Formula & Symmetry & Functional & Result \\
\hline
Hg(NH$_2$)F & Pmma & the Bethe-Salpeter equation (on r²SCAN's bands) & S$_1$ exciton binding energy (BSE) 0.700 eV; energy of the first bright exciton relative to the lowest singlet exciton 462 meV; ΔE$_{ST}$ 178.0 meV \\
Na2NbVN4 & Pc & the Bethe-Salpeter equation (on r²SCAN's bands) & S$_1$ exciton binding energy (BSE) 0.269 eV; energy difference ΔE between the first non-dark singlet state and the lowest singlet state 0.000 meV \\
antifluorite Na2S & Fm-3m & the Bethe-Salpeter equation (on r²SCAN's bands) & S$_1$ exciton binding energy (BSE) 0.472 eV; energy of the first bright exciton relative to the lowest singlet exciton 0.000 meV; total oscillator strength density of the lowest-lying bright exciton 4.58 per nm³; oscillator strength of the first bright exciton along its strongest polarization direction 4.6 per nm³; ΔE$_{ST}$ 79.5 meV \\
cesium trifluorostannate & Cmcm & the Bethe-Salpeter equation (on r²SCAN's bands) & S$_1$ exciton binding energy (BSE) 1.077 eV; energy of the first bright exciton relative to the lowest singlet exciton 0.000 meV; energy difference ΔE between the first non-dark singlet state and the lowest singlet state 0.000 meV; total oscillator strength density of the lowest-lying bright exciton 2.80 per nm³; oscillator strength of the first bright exciton along its strongest polarization direction 8.4 per nm³; ΔE$_{ST}$ 688.8 meV \\